First-principles data

O-vacancy defect near the interface between Si4O5N2 and Si(001), 1.9 Å into the amorphous Si4O5N2 from interface 1, total charge 0, reaction: among the atoms of Si-Si + H2O, a step that breaks Si-Si and O-H and forms Si-H and Si-H; DFT (r2SCAN) (remark: one path at one site in one model; not checked against measurements); energy difference between final and initial states, E_f − E_i 0.14 eV
one In atom on free-standing monolayer 1T-TiS2 with two S vacancies, one in each face and as close as they can be, where it lands; r2SCAN+rVV10 (remark: the spin state depends on the k-mesh); Hirshfeld magnetic moment of In 0.00 μB; total magnetic moment 5 μB
gas-phase reaction Zr(iBu)4 → Zr(iBu)3 + iBu; PBE0-D3(BJ) (remark: not checked against measurements); bond-breaking enthalpy at 298 K 290.0 kJ/mol; reaction entropy at 298 K and 1 bar 204 J/(mol K)
CH2NH adsorbed on C49 TiSi2(021) with Si termination (a < c < b setting); RPBE//rev-vdW-DF2 (remark: the same calculation in rev-vdW-DF2 missed its lab check on binding energies; the surface itself rearranges); adsorption free energy in the harmonic approximation at 200 °C and 10 Pa 0.27 eV; adsorption free energy in the harmonic approximation at 300 °C and 10 Pa 0.54 eV; adsorption free energy in the harmonic approximation at 400 °C and 10 Pa 0.81 eV
B substituting for Si at the coincidence interface of C54 TiSi2(001) with Ti-terminated TiN(111), substituting for Si 2.1 Å from the interface plane, one solute atom per 1.38 nm², matched at 7:19 surface cells, rotated by 4.2°, TiN strained by -3.1% and -3.6%, with a the shortest axis and c the longest; DFT (r2SCAN) (remark: not checked against measurements; an idealized interface, with no sites tried inside the TiN; the host has moments that may be an artifact; the interface was relaxed in a higher electronic state; the solute relaxes over 1 Å off that site); impurity segregation energy with respect to a substitutional lattice site in bulk TiSi2 (negative if bound) -0.78 eV
Ge-doped polar orthorhombic Hf0.5Zr0.5O2 (Pca2₁) with Ge on 6.25% of cation sites, stress-free, one quasi-random Hf15Zr15Ge2O64 cell, single domain, axis 1 the long one and 3 along the polarization as counted from fluorite; hybrid DFT (HSE06) (remark: not checked against measurements; uncertain, as one strain is very soft); piezoelectric strain coefficient d33 -2.5 pm/V; piezoelectric strain coefficient d31 -10.7 pm/V; piezoelectric strain coefficient d32 -1.0 pm/V; piezoelectric strain coefficient d15 -12.7 pm/V; piezoelectric strain coefficient d24 8.9 pm/V
hydrogen-passivated Ge(100)-2×1 surface with one hydrogen atom on each dimer atom, etch step (*Ge)2(*GeH)GeF + HF(g) + H2O(g) → (*Ge)(*GeH)GeF2 + *GeH + H2O(g) (HF breaking the Ge-Ge back bond, with H2O as the proton's relay), 1.28 nm² cell; r2SCAN+rVV10 (remark: its k-points omit Γ, so the gap may be too wide); vacuum-aligned lowest unoccupied level of the product slab, free of gaseous products -4.05 eV
the Σ3 (33-2)/(-1 -1 14)[1-10] asymmetric tilt grain boundary in bcc W; RPBE (remark: the same calculation in r2SCAN missed its lab check); GB energy 1.470 J/m²
ZrO2 [P42/nmc], Ga_Zr; r2SCAN with HSE06 band edges (remark: this method missed its lab check); max. stable charge state q 1 e
hydrogen transfer from CH2CCHCC* to the Sc/Si-terminated ScSi(010) surface (c < a < b axis convention) to give CHCCHCC* and H*; r2SCAN+rVV10//rev-vdW-DF2 (remark: the same calculation in rev-vdW-DF2 missed its lab check); activation energy (E_a) relative to the adsorbed reactant state 1.13 eV
bare α-Al2O3(0001), surface Al atom (bonded to 3 O, and to C of the adsorbate; 0.3 Å above the adsorbate-free surface's top heavy atom) beside intact adsorbed benzene, coverage 0.73 per nm²; r2SCAN on r2SCAN+rVV10 geometries; ground-state q_Bader(Al) 2.45 e; Bader charge on Al in the core-hole state, including the charge of the hole 2.82 e
Pca2₁ ZrO2 with 3.12% Ca on cation sites, compensated by vacancies on 1.56% of O sites, (111) film at +2% biaxial strain, one quasi-random Zr31CaO63 cell, uniform polarization reversal with the polar and spacer layers swapping roles; HSE06 on r2SCAN+rVV10 geometries (remark: not checked against measurements); ferroelectric switching barrier 25.7 meV per formula unit
the aqueous cleavage of the Ga-O bond of Ga(OH)F(H2O)-OGa(OH)2(H2O) (a cluster model of Ga2O3) by F⁻, 3 further explicit waters, etchant at 1 mol/L, a path on which the metal first binds the new group; PBE0-D3(BJ)/SMD//B3LYP-D4 (remark: this method missed its lab check; the change with temperature is unreliable; the metal has fewer neighbors than in many solids, so may react far more easily than its film; the metal may hold too few waters; ωB97M-V's barriers on metals are below measured ones; forms with a further bridge, which can be much lower, were left out); log10 of the per-bond transition state theory rate in s⁻¹ at 80 °C in 1 M etchant 9.8
TiRu [Pm-3m]; DFT (r2SCAN); length of lattice vector a 3.066 Å [lab value: a = 3.067 Å (B2)]
clean Si(001)-(2×1) surface, gain peak (mostly the symmetric B-H stretch of BH2 bonded to Si) in the infrared difference spectrum (after less before, reacting groups only, field normal to the surface, 20 cm-1 line width) of the step BH3(g) → BH2* + H* (at the two atoms of one dimer (bare Si and bare Si)), 2.4 nm² cell; r2SCAN+rVV10 (remark: the product may have lower forms); ν̃_harm 2561 cm^-1
(100) surface of Si0.5Ge0.5 in the 2×1 reconstruction with one H at each end of every dimer, etch step (*Si)SiF3 + HF(g) + H2O(g) → *SiH + H2O(g) + SiF4(g) (HF breaking the last Si-Si back bond, with H2O as the proton's relay; once the site has reacted with 2 HF), at the Si that starts bonded to F at 1.58, F at 1.59, F at 1.59 and Si at 2.33 Å, whose 2.33 Å bond breaks, 1.22 nm² cell; r2SCAN+rVV10 (remark: its k-points omit Γ, so the gap may be too wide; may include the relief of strain in an etched pit; one random arrangement of the alloy); position of the slab's highest occupied electronic level after the step and loss of any gaseous product (vacuum level set to zero) -5.07 eV; vacuum-aligned lowest unoccupied level of the product slab, free of gaseous products -3.25 eV
isolated Mo adatom at the A step of stepped Ru(0001) (square microfacet); transition-state theory on r2SCAN+rVV10 with PBEsol's prefactor (remark: this method missed its lab check on barriers; the slab's magnetism may be an artefact; the prefactor is assumed, and may be tenfold off); exchange-mediated step-descent rate per path, 25 °C 3.2e+06 s⁻¹; exchange-mediated step-descent rate per path, 100 °C 5.1e+07 s⁻¹; exchange-mediated step-descent rate per path, 250 °C 1.2e+09 s⁻¹; exchange-mediated step-descent rate per path, 400 °C 6.8e+09 s⁻¹
Rh(PF3)4* → Rh(PF3)3* + PF3* over the Si-terminated (011) facet of RhSi (MnP-type structure, b < a < c); harmonic transition-state theory on optB88-vdW//rev-vdW-DF2 (remark: the same calculation in rev-vdW-DF2 missed its lab check on barriers; no saddle, as the path falls straight to the products); log10(k_f/s⁻¹) at 200 °C 11.7; log10(k_f/s⁻¹) at 300 °C 11.9; log10(k_f/s⁻¹) at 400 °C 12.0; log10 of the backward rate constant in site⁻¹ s⁻¹ at 300 °C and unit coverages -3.9
non-crystalline In-Ga oxide of metal composition In:Ga = 2:1, In atom (bonded to 6 O; 2.63 Å from the defect) at interstitial H (charge +1; as a hydroxyl; nearest metals In at 2.5 Å, In at 2.6 Å, Ga at 2.6 Å, In at 2.6 Å and In at 2.7 Å); LAK on r2SCAN geometries (remark: such values missed their lab check, which had only other elements; a learned potential made the glass); ¹¹⁵In C_Q -131 MHz
Lu-doped antipolar orthorhombic Pbca ZrO2 with 6.25% Lu on the cation sites and 1.56% charge-compensating O vacancies on the O sites, stress-free, one quasi-random Zr30Lu2O63 cell; r2SCAN+rVV10 (remark: not checked against measurements); smallest of the three pseudocubic lattice parameters 5.043 Å; middle pseudocubic lattice parameter 5.107 Å; longest cell edge in the pseudocubic setting 5.266 Å
5-layer stack of InSe in AbbA BccB CaaC AbbA BccB stacking, sites lettered from the bottom, anions in capitals; HSE06 on r2SCAN+rVV10 geometries (remark: not checked against measurements); Γ-point CB edge position vs. top vacuum level -4.449 eV; wavefunction weight on layer 1 from the bottom at the conduction band edge E_c 12 %; wavefunction weight on layer 2 from the bottom at the conduction band edge E_c 22 %; wavefunction weight on layer 3 from the bottom at the conduction band edge E_c 27 %; wavefunction weight on layer 4 from the bottom at the conduction band edge E_c 24 %; wavefunction weight on layer 5 from the bottom at the conduction band edge E_c 14 %
reactant complex (RC) for the ligand-exchange reaction NiCl2 + Si2H6 → NiHCl + SiH3SiH2Cl in the gas phase, triplet; ωB97X-D3(BJ); Si–Cl distance (bond formed in the reaction) 3.24 Å; Si-Cl Mayer bond order (bond formed by the reaction) 0.06
ScAl3 [Pm-3m], Fe_Al at the (111) APB, with a shift of 1/2[1-10]; DFT (r2SCAN); local magnetic moment on Fe in the site adjacent to the fault plane 2.60 μB; local magnetic moment on Fe in the bulk-like region away from the fault 2.51 μB
non-crystalline Ga-Zn oxide of metal composition Ga:Zn = 1:5, Zn atom (neighbours O at 1.92, 1.98, 2.03 and 2.05 Å; nearest metal Zn at 2.85 Å; 4.3 Å from the defect) at an O vacancy (charge +1; the missing O was bonded to 2 Ga and 1 Zn; nearest metals Ga at 1.6 Å, Zn at 2.0 Å, Ga at 2.9 Å, Zn at 3.0 Å and Ga at 3.4 Å); DFT (r2SCAN) (remark: a learned potential made the glass; this form is never the stable one in HSE06); s-orbital spin population in the atom's PAW sphere 0.002 electrons; p-orbital spin population in the atom's PAW sphere 0.002 electrons; on-site d spin population (PAW sphere) 0.001 electrons
CaPt2Ge2 [P4/nmm], r2SCAN structure; r2SCAN + Boltzmann transport with a constant relaxation time (remark: this method missed its lab check on Hall coefficients for a constant mean free path; the mean Hall coefficient's sign depends on the scattering that is assumed; so anisotropic that a polycrystal's value can lie far from the mean); ordinary Hall coefficient for B ∥ a and ω_cτ ≪ 1 at 295 K (R_H < 0 for electrons) -0.073 ×10⁻¹⁰ m³/C; low-field ordinary Hall coefficient R_H at 295 K for B ∥ c -0.540 ×10⁻¹⁰ m³/C; ordinary R_H at 295 K (low-field limit, directional average, negative if electron-like) -0.229 ×10⁻¹⁰ m³/C
interfacial C in the Mo(110)/SiO2(0001) coincidence interface (crystalline SiO2, α-quartz structure, O-terminated), one solute atom per 1.19 nm², matched at 17:6 surface cells, rotated by 4.7°, SiO2 strained by -0.9% and -4.3%; DFT (r2SCAN) (remark: not checked against measurements; an idealized interface, with no sites tried inside the SiO2; the partner has distorted; the conductor would break within itself first; the fracture surfaces are metastable; the bare oxygen-rich face may have a lower form); free-surface segregation energy from an interstitial site in bulk Mo (negative if bound), solute on the Mo fracture surface -1.83 eV
α-cristobalite SiO2(101) with 4.9 single silanols per nm², reaction O-Hf(OEt)3* → O-HfH(OEt)2* + MeCH=O (β-hydride elimination; following O-H* + Hf(OEt)4 → O-Hf(OEt)3* + EtOH; the grafted Hf is bonded to one O and one OH of the surface), 1.63 nm² cell; RPBE//r2SCAN+rVV10 (remark: not checked against measurements; the saddle may be that of another motion); forward reaction barrier, E_a,fwd 1.87 eV; reverse activation energy from the adsorbed products 0.19 eV; E_a,overall incl. desorption (largest energy increase from any state to a later one) 2.00 eV
Rh(100) slab, initially bare, with O surface coverage of 0.9 atoms per square nanometre, 1.15 nm² cell; r2SCAN+rVV10 (remark: its electronic state is in doubt); back bonds broken per computational cell 0.0
underdense amorphous InGaZnO4 of density 5.53 g/cm³, O atom (bonded to 2 In and 1 Zn; 2.79 Å from the defect) at interstitial H (charge -1; as H on metal; nearest metals Ga at 1.7 Å, Zn at 1.8 Å, Zn at 2.1 Å, Zn at 3.3 Å and Ga at 3.7 Å); LAK on r2SCAN geometries (remark: such values missed their lab check; a learned potential made the glass; usually not the lowest form at this charge; includes a lasting rearrangement of the glass); ¹⁷O quadrupolar coupling constant C_Q 4.55 MHz
amorphous Si3N4 with 4.3 NH2 and 4.3 NH per nm², F atom (bonded to Si of the surface; F-surface Si 1.65 Å) of reacted XeF2 (split into Xe (with no bond to the surface) and 2 × F (on Si)), coverage 0.86 per nm²; r2SCAN on r2SCAN+rVV10 geometries (remark: one small patch, and a learned potential made the glass; the surface is metastable, as it has a lower form; other products may be lower); ground-state q_Bader(F) -0.87 e; Bader charge on F in the core-hole state, including the charge of the hole -0.06 e; Bader electron gain ΔN of the adsorbate in response to core ionization (overestimates the transferred charge) 0.18
gaseous SeOBr, name: bromooxoselenium; binary-encounter-Bethe (BEB) theory on Hartree-Fock orbitals with an ωB97M-V threshold (remark: not checked against measurements); maximum of the total ionization cross section σ_ion(E) for electron collisions 8.47 Å²; electron energy at the peak of the ionisation cross section 70 eV
AlIr [Pm-3m], unsupported 2.33-nm-thick nanosheet with (110) faces, made, 11 atomic layers, 300 K, current along [001]; PBEsol on rescaled r2SCAN geometries (remark: not checked against measurements); Sharvin conductance per unit width 13.7 G₀/nm; ballistic conductance per unit cross-sectional area 0.457 ×10¹⁵ S/m²; ratio of ballistic conductance per cross-sectional area to that of the bulk 1.34; conductivity normalised by its bulk value at the same constant τ 1.07